DFT results

Fe1 Mn3 [I4/mmm, tetragonal] was studied in r2SCAN meta-GGA, where its electronic DOS at the Fermi energy equals 0.50 per eV per atom.